When one oxygen atom introduced into the amorphous Ti37Al27C36 structure (in one cell, at the highest saddle of the easiest endless path, with nearby atoms Al 1.77, Al 1.78, Ti 2.12 Å away) is calculated with r2SCAN (remark: a learned potential made the glass), the imaginary vibrational frequency of O in the fixed host (lowest of three modes) is 231 cm⁻¹, the vibrational frequency of O in the fixed host (middle of three modes) is 323 cm⁻¹ and the vibrational frequency of O in the fixed host (highest of three modes) is 719 cm⁻¹.